Calculated properties

Formula; Symmetry; Case; Method; Remark; Substitution energy [eV]
InGeO3; P-31m; Sb substituting for Ge, 1 in 6; LDA; doubtful: it includes the strain energy of another functional's geometry; 1.93
F11NaVZr2; No. 12; S-for-F substitution (site 4 of 5), 1 of 22 replaced; GGA-PBEsol; -; 3.84